Simulation summary

Crystal  System  Functional  Remark  Intensity-weighted band center in the harmonic approximation [cm⁻¹]
amorphous SiO2 slab bearing 4.1 OH per square nanometer of surface  band of the bend of OH bonded to Si (mixed with the Si-O stretch of OH bonded to Si; motion of the slab's own bonds; the lower in wavenumber of 2 such; 2 modes per cell) at the reacting site after the step O-H* + O-Ru(C5H5)* → (O)2Ru* + CpH (earlier: RuCp2 binds at O-H and loses Cp as CpH), 1.5 nm² cell  rev-vdW-DF2  such values missed their lab check in r2SCAN+rVV10; one small patch, and a learned potential made the glass; the product may have lower forms  851